- MgZr2CF4 [P-3m1]: a learned potential, on slabs that it relaxed and DFT didn't average surface energy of the equilibrium crystal shape from slabs relaxed with a machine-learned potential rather than DFT 0.27 J/m^2, area fraction of the dominant facet family in the Wulff shape (MLIP-relaxed slabs, no DFT relaxation) 85 %, Wulff shape flatness (MLIP-relaxed slabs, no DFT relaxation) 11.54, elongation of the Wulff construction from slabs optimized with a machine learning interatomic potential but not with DFT 1, Wulff particle sphericity Ψ (surface slabs relaxed by a machine-learning force field, not DFT) 0.40
- LiZnGa [Pnma]: a learned potential, on slabs that it relaxed and DFT didn't average surface energy of the equilibrium crystal shape from slabs relaxed with a machine-learned potential rather than DFT 0.90 J/m^2, area fraction of the dominant facet family in the Wulff shape (MLIP-relaxed slabs, no DFT relaxation) 19 %, Wulff shape flatness (MLIP-relaxed slabs, no DFT relaxation) 1.27, elongation of the Wulff construction from slabs optimized with a machine learning interatomic potential but not with DFT 1.06, Wulff particle sphericity Ψ (surface slabs relaxed by a machine-learning force field, not DFT) 0.95
- CaPd2Ge2 [I4/mmm, No. 139]: a learned potential, on slabs that it relaxed and DFT didn't average surface energy of the equilibrium crystal shape from slabs relaxed with a machine-learned potential rather than DFT 1.18 J/m^2, area fraction of the dominant facet family in the Wulff shape (MLIP-relaxed slabs, no DFT relaxation) 44 %, Wulff shape flatness (MLIP-relaxed slabs, no DFT relaxation) 1.2, elongation of the Wulff construction from slabs optimized with a machine learning interatomic potential but not with DFT 1, Wulff particle sphericity Ψ (surface slabs relaxed by a machine-learning force field, not DFT) 0.95
- CaMgCd4 [P6/mmm, No. 191]: a learned potential, on slabs that it relaxed and DFT didn't average surface energy of the equilibrium crystal shape from slabs relaxed with a machine-learned potential rather than DFT 0.79 J/m^2, area fraction of the dominant facet family in the Wulff shape (MLIP-relaxed slabs, no DFT relaxation) 55 %, Wulff shape flatness (MLIP-relaxed slabs, no DFT relaxation) 1.19, elongation of the Wulff construction from slabs optimized with a machine learning interatomic potential but not with DFT 1, Wulff particle sphericity Ψ (surface slabs relaxed by a machine-learning force field, not DFT) 0.96
- LiMg2In2 [Cmcm]: a learned potential, on slabs that it relaxed and DFT didn't average surface energy of the equilibrium crystal shape from slabs relaxed with a machine-learned potential rather than DFT 0.68 J/m^2, area fraction of the dominant facet family in the Wulff shape (MLIP-relaxed slabs, no DFT relaxation) 32 %, Wulff shape flatness (MLIP-relaxed slabs, no DFT relaxation) 1.07, elongation of the Wulff construction from slabs optimized with a machine learning interatomic potential but not with DFT 1.01, Wulff particle sphericity Ψ (surface slabs relaxed by a machine-learning force field, not DFT) 0.94
- YGeSbO6 [P312, No. 149]: a learned potential, on slabs that it relaxed and DFT didn't average surface energy of the equilibrium crystal shape from slabs relaxed with a machine-learned potential rather than DFT 1.52 J/m^2, area fraction of the dominant facet family in the Wulff shape (MLIP-relaxed slabs, no DFT relaxation) 49 %, Wulff shape flatness (MLIP-relaxed slabs, no DFT relaxation) 1.13, elongation of the Wulff construction from slabs optimized with a machine learning interatomic potential but not with DFT 1, Wulff particle sphericity Ψ (surface slabs relaxed by a machine-learning force field, not DFT) 0.94